| Compound | Symmetry | Case | Method | Remark | Result |
|---|---|---|---|---|---|
| LiScAuAl intermetallic | F$\bar{4}$3m, #216 | - | DFT (PBEsol) | - | mean atomic volume 16 Å^3/atom |
| W3MoGeSi7 | Imm2 | neutral W-on-Si antisite (site 1 of 5), 36-atom cell, from the pure elements | HSE06 hybrid DFT | doubtful: it includes the strain energy of another functional's geometry | formation enthalpy 4.3 eV |
| gold indium tin antimonide Au$_{4}$In$_{3}$Sn$_{3}$Sb$_{2}$ | Cm, #8 | neutral Sn$_{Au}$ defect (next to 5 In and 3 Sb), 36-atom cell, from the pure elements | PET-OMAD-S (machine-learned potential) | - | formation enthalpy 0.9 eV |
| Pd$_{2}$AuCu$_{3}$ intermetallic | P4/mmm, #123 | - | PET-OMAD-S (machine-learned potential) | - | c$_{11}$ 161.2 GPa; c$_{12}$ 172.9 GPa; c$_{13}$ 155.5 GPa; c$_{33}$ 198.4 GPa; c$_{44}$ 94.44 GPa |